DFT results

GGA-PBE run on Na2BiSbO6 (R3), -1% biaxial strain in the (0001) plane finished: me* = 0.43 m_e
PBE+D3(BJ) run on orthorhombic Sb2Se3 (Pnma), +1.5% uniaxial strain along [010] finished: lattice parameter a = 11.62 Å, b-axis length = 4.049 Å, c = 11.25 Å, crystal density = 6.028 g/cm3, average nearest-neighbor distance = 2.695 Å, smallest first-neighbour distance of antimony = 2.640 Å; vs experimental value: Sb2Se3 (Pnma): a = 11.68 Å (300 K, on the paper's own axes); unstrained Sb2Se3 (orthorhombic, Pnma): density 5.81 g/cm³ (298 K)